Al(111) with no preadsorbed species, band of the Al-O stretch of O bonded to Al and Mo (the higher in wavenumber of 2 such; one mode per cell) at the reacting site after the step MoO2Cl2 → MoO2Cl* + Cl*, simulation cell of 1.1 nm² by r2SCAN+rVV10 (remark: not checked against measurements; this method's intensities are noisy here, and weak ones by twofold or more; the product may have lower forms) -> absolute IR intensity A per cell (E-field perpendicular to the surface) 3.1 km/mol
cobalt-doped wurtzite ZnO (16.7% of cation sites), fully relaxed, single Zn40Co8O48 SQS by r2SCAN+rVV10 -> effective number of nearest neighbors of Zn 4.0, average bond length l_av of Zn 1.966 angstrom, effective number of nearest neighbors of Co 4.0, average bond length l_av of Co 1.970 angstrom, effective number of nearest neighbors of O 4.0, average bond length l_av of O 1.967 angstrom